DFT results

RhPt4 (R-3m), (0001) surface, 11.2 Å film; DFT (r2SCAN); mean distance to the nearest neighbour 2.721 Å; distance between the film's outermost nuclei 8.972 Å; shortest distance between two atoms 2.691 Å
Y₂IrNi₃Ga₄ (C222); vdW-DF3-opt1; density of states within about 0.4 eV of the Fermi level 0.605 states/eV per atom